DFT results

reaction Al(N(CH3)2)(CH3)2* → Al(N(CH3)2)(CH3)* + CH3* on Mo(110) by RPBE//rev-vdW-DF2 (remark: no saddle, as the path falls straight to the products; the top lies below the separated reactants or products) → barrier along the proposed path, relative to the adsorbed reactant -0.08 eV, energy of the highest point on the proposed path relative to the gas-phase reactant -0.94 eV
CH3CHNCH3 on Ru(10-11) by detailed balance with unit sticking on optB88-vdW//rev-vdW-DF2 (remark: the same calculation in rev-vdW-DF2 missed its lab check on binding energies) → log10(kd/s⁻¹) for desorption at 200 °C -4.3, log10(kd/s⁻¹) for desorption at 300 °C -0.3, log10(kd/s⁻¹) for desorption at 400 °C 2.4
H-saturated Si(111) (one H bonded to each top Si atom) after 6.9 H per nm² has been adsorbed, removal of one surface atom as SiH3(g), in-plane supercell area: 1.15 nm2 by RPBE//r2SCAN+rVV10 (remark: not checked against measurements; a rebuilt layer, which a real surface needn't reach; an upper bound) → E_removal (easiest site found, any ligands from the surface) 1.69 eV
a-InGaZnO4 cooled at a rate of 270 × 10¹² K/s, O atom (bonded to 3 In and 1 Zn; 3.25 Å from the defect) at an O vacancy (charge +2; the missing O was bonded to 1 In, 1 Ga and 1 Zn; nearest metals Ga at 1.7 Å, Zn at 2.4 Å, In at 2.9 Å, Zn at 3.1 Å and In at 3.6 Å) by LAK on r2SCAN geometries (remark: such values missed their lab check; a learned potential made the glass; the structure isn't a minimum in HSE06; the sign means little, as η is near 1) → ¹⁷O quadrupolar coupling constant C_Q 3.54 MHz
low-k organosilicate glass (SiCOH) with a 2:3 CH3:Si ratio (Si27C18O45H54 supercell), one He atom by r2SCAN on r2SCAN+rVV10 geometries (remark: not checked against measurements; the glass is a bond-switching model; in some cells the gas only turns or shifts at the saddle, or a lower path may be missing, or what the saddle joins is unconfirmed, or the barrier is only a lower bound for its path) → median permeation barrier over 5 cells (highest point on the lowest-barrier path through the glass, relative to the free gas) 0.12 eV, median Ea for diffusion (highest transition state on the easiest route through the glass vs. the most stable site, n = 5 cells) 0.12 eV
SiGe (space group F-43m) doped with In to 1.5×10²¹ cm⁻³ (6.25% substitution of Si), ordered alloy, periodically repeated neutral dopants, lattice constants fixed at the undoped r2SCAN values, no SOC by r²SCAN (remark: not checked against measurements) → Fermi energy measured down from the top of the valence band in the dopant-free host with as many holes and a uniform neutralizing background 0.448 eV
a-SiCN:H with 39 at.% H (modeled as Si36N22C28H54), reaction Si-N + CH3OH → Si-OCH3 + H-N of one molecule with one Si-N bond, one representative bond of length 1.76 Å between the attacked Si (bound to 4 N) and the departing N (bound to 1 H and 2 Si, at 112° and 113° to the bond) by r2SCAN on r2SCAN+rVV10 geometries (remark: the same calculation in r2SCAN+rVV10 missed its lab check on reaction energies; the glass is a bond-switching model; other bonds change too) → reaction energy ΔE referenced to the isolated molecule and the bare glass, negative if favorable 1.39 eV
CH3CH on Al-terminated RuAl(100) by r2SCAN+rVV10//rev-vdW-DF2 (remark: the same calculation in rev-vdW-DF2 missed its lab check) → formation energy referenced to gas-phase CH4 and H2 2.16 eV
coherent, periodic (001) multilayer of perovskite-phase SrTiO3 and LaAlO3, 1/1 cation-plane stacking, zero stress, P4bm symmetry by r2SCAN+rVV10 (remark: not checked against measurements) → effective coordination number of La 10.8, max. La displacement from ideal site 0.14 Å, average Ti bond length 1.944 Å, minimum first-shell bond length R_min of Ti 1.893 Å, effective coordination number of Ti 6, max. Ti displacement from ideal site 0.05 Å
F on O's site in amorphous In-Zn oxide (In:Zn = 2:1), at an O site originally bonded to In at 2.05 Å, In at 2.11 Å, In at 2.13 Å, Fermi level at the conduction band minimum, against ½F2 and ½O2 by HSE06 (relaxed in HSE06) (remark: a learned potential made the glass; not checked against measurements; one site in one model) → E_f (q = +1) -1.21 eV, E_f (q = -1) -0.20 eV
bare GaN(10-10), etch step *NH + HBr(g) → Br (on 1 Ga) + *NH-H (HBr splitting its H-Br bond; once the site has reacted with 1 HBr), 0.99 nm² cell by r2SCAN+rVV10 → N-H distance at the transition state (a bond that the reaction forms) 1.57 Å, scissile Br–H bond length in the transition structure 1.57 Å, lower bound on the imaginary frequency of the transition state 457 1/cm
α-quartz SiO2 in P3_221, Al_Si-Cu_i associate, charge +1, spin 1/2, about C1 symmetry, nucleus: Al with 4 O at 1.67 to 1.81 Å, part of the defect, 2.73 Å from the atom with the most spin by PBEsol on HSE06 geometries → net unpaired spin inside the atomic Voronoi polyhedron -0.002 electrons
gas-phase dissociation SiMe2F2 → SiMeF2 + CH3 by r2SCAN-D4//ωB97X-D3(BJ) (remark: not checked against measurements) → bond dissociation energy at 0 K 3.87 eV
zincblende GaAs, Al_i by HSE06 (remark: a lower state may be missing; this method missed its lab check) → lowest thermodynamically stable charge state 0.00 e
SiH2 on a β-Si3N4(0001) substrate with NH2 and NH areal densities of 6.0 and 6.0 nm⁻², respectively, not dissociated, surface concentration 0.67E14 cm-2 by r2SCAN+rVV10 → deformation energy of the surface 0.39 eV, ΔE_def of the adsorbate 0.01 eV, interaction term of the adsorption energy, with adsorbate and surface in their deformed geometries -2.27 eV, nonlocal vdW term of the adsorption energy -0.15 eV, ΔZPE_ads 0.13 eV, highest normal-mode wavenumber of the adsorbate in the harmonic approximation 1996 1/cm
substitutional aluminum on an tungsten site in a-W36Si14N50, averaged over sites by r²SCAN (remark: not checked against measurements; a learned potential made the glass; the glass settled further at some sites; sites were chosen for an easy hop of the host's atom) → vacancy exchange barrier with a neighboring W vacancy 0.92 eV
hydroxylated monoclinic ZrO2(-111), with 4.5 bridging OH per nm², reaction O-H* + MoCp2H2 → O-MoH2(C5H5)* + CpH (MoCp2H2 = bis(cyclopentadienyl)dihydridomolybdenum), 1.33 nm² cell by HSE06-D3(BJ)//r2SCAN+rVV10 (remark: r2SCAN+rVV10 missed its lab check on barriers; includes a rearrangement of the surface) → activation energy from the adsorbed state 1.57 eV
rhombohedral GeTe, Mo_Ge, chemical potentials referenced to the elemental phases by HSE06 (remark: a hybrid suits this metal reservoir poorly; not checked against measurements) → energy of defect formation with the Fermi level at the gap centre 0.86 eV, favoured charge state with the Fermi energy at the middle of the band gap 1 e, energy of formation for net charge +1 with the electron chemical potential at the VBM 0.50 eV, energy of formation for net charge 0 with the electron chemical potential at the VBM 1.03 eV
clean Au(111) single-crystal surface, ordered monolayer of the phosphonic acid C8H19O3P (R-PO(OH)2 → RPO3* + H2, R = octyl), surface density 3.92 molecules per nm², 2 in each cell by rev-vdW-DF2 (remark: without the herringbone reconstruction) → tail gauche bond count 0 per cell, mean number of surface anchoring bonds 3 per molecule, average distance from the adsorbate's O to the surface Au atoms it is bonded to 2.14 Å
manganese at the coincidence-lattice interface of copper (111) with the nitrogen-terminated (111) face of TiN, one solute per 0.66 nm² of interface, lattice-matched at 4:3 surface cells with a 30° twist, mismatch strain of -2.4% and -2.4% taken up by TiN by RPBE (remark: the same calculation in r2SCAN missed its lab check; an idealized interface, with no sites tried inside the TiN) → Rice-Wang change in work of separation per solute atom, solute on the TiN fracture surface (negative if embrittling) -0.33 eV
bulk solid phase of NiCl2 in R-3m, etch reaction NiCl2(s) + H2(g) → NiHCl(g) + HCl(g) by rev-vdW-DF2//r2SCAN+rVV10 (remark: only r2SCAN+rVV10 has a lab check's verdict) → overall reaction energy per atom removed 3.66 eV
the first intermediate in the aqueous cleavage of the Si-O bond of SiF3-OSO2OH (a cluster model of SiO2 in sulfuric acid) by OH⁻, 3 further explicit waters, etchant at 1 mol/L, associative path; at this point: adduct by ωB97M-V/SMD//B3LYP-D4 → Si-O Wiberg bond order (bond to the leaving group) 0.64, IAO partial charge of the central Si 2.04 e, leaving-oxygen IAO charge -0.96 e
gaseous CoI, name: cobalt monoiodide by r2SCAN-D4//ωB97X-D3(BJ) (remark: not checked against measurements; an electronic state is unsure) → vertical ionization potential 8.12 eV, adiabatic ionization energy (AIE) 8.10 eV
amorphous 3:1:2 indium-gallium-zinc oxide, Ga atom (bonded to 5 O; 2.97 Å from the defect) at interstitial H (charge +1; as a hydroxyl; nearest metals In at 2.5 Å, Zn at 2.5 Å, Zn at 2.5 Å, Ga at 2.7 Å and Ga at 3.0 Å) by r²SCAN (remark: such values missed their lab check; a learned potential made the glass; the sign means little, as η is near 1) → C_Q (e²qQ/h) of ⁷¹Ga 9.1 MHz, electric field gradient asymmetry parameter 0.92
gas-phase reaction SiCl3OCH(CH2N(CH3)2)(CH3) → CH3CHCHN(CH3)CH3 + SiCl3OH by r2SCAN-D4//PBE0-D3(BJ) (remark: not checked against measurements) → reaction enthalpy ΔrH at T = 298 K 44.2 kJ/mol
hydroxyl-covered (0001) face of alpha-Al2O3 bearing 15.3 bridged OH groups per square nanometre, C atom (in C3H7AlO; bonded to 3 H and C; one of 2 alike) of the adsorbed product of the step O-H* + O-AlMe(OiPr)* → (O)2Al(OiPr)* + CH4 (earlier: AlMe2(OiPr) monomer binds at O-H and loses Me as CH4), areal coverage of 0.73 per square nanometer by r2SCAN ΔSCF on r2SCAN+rVV10 geometries (remark: its lab check passed, but had no case like this; the product may have lower forms) → C 1s XPS peak position on a binding-energy scale zeroed at the adsorbate-free surface's vacuum level and calibrated with one measured line 289.19 eV
slab model of the tetragonal Hf0.5Zr0.5O2 (101) surface (P42/nmc, free-standing, 5 cation layers), Miller indices referred to a 3.6 × 3.6 × 5.2 Å cell, alternating Hf and Zr planes, 4 HF adsorbed per 45 Å² cell on each surface by one-shot HSE06 on r2SCAN+rVV10 orbitals and geometries (remark: this method missed its lab check; it may have no barrier to the lower form; sensitive to the arrangement of H; only metastable; the k-mesh can miss a band edge) → ionization energy from the bulk VBM at the surface with the higher vacuum level 8.02 eV, depth of the bulk valence band maximum below the lower of the two surface vacuum levels 7.99 eV
the aqueous cleavage of the Si-O bond of Si(CH3)(OH)2-OSi(OH)3 (a cluster model of a low-k organosilicate) by HF with H3O⁺, 3 further explicit waters, etchant at 1 mol/L, its parts already together, an alternative to the lowest path found, associative path by LC-ωPBE-D3(BJ)/SMD//B3LYP-D4 (remark: this method missed its lab check) → activation free energy at 25 °C (largest rise from the reactants or any earlier minimum) 68.6 kJ/mol
the reaction Co(iPr-amd)2* → Co(iPr-amd)* + iPr-amd* on Si-terminated CoSi2(111), iPr-amd: N,N'-diisopropylacetamidinate by rev-vdW-DF2 (remark: this method puts whole depositions too far uphill) → reaction energy at infinite separation of the adsorbed species -2.70 eV
MoOBr2* → MoBr2* + O* on the Si-terminated Mo5Si3(110) surface by r2SCAN+rVV10//rev-vdW-DF2 (remark: the same calculation in rev-vdW-DF2 missed its lab check; the saddle has no imaginary mode on a rigid slab; the barrier may be too low, as DFT didn't follow the whole path) → activation energy (Ea) relative to the adsorbed reactant state 0.26 eV
4H-SiC in P6_3mc, As_Si-v_C associate, polytype: 4H, defect charge: 0, total spin: 1/2, Si site: hexagonal, C site: quasi-cubic, approx. defect point group: Cs by r2SCAN on HSE06 geometries → summed spin population Σρ(As) 0.03 electrons, summed spin population Σρ(C) 0.30 electrons, summed spin population Σρ(Si) 0.67 electrons
gaseous Mo(acac)3, acac: acetylacetonate by PBE0-D3(BJ) → d(Mo-O), central atom to ligand 2.068 Å, intrinsic atomic orbital (IAO) charge on the central Mo 1.44 e, Bader charge on the central Mo 2.11 e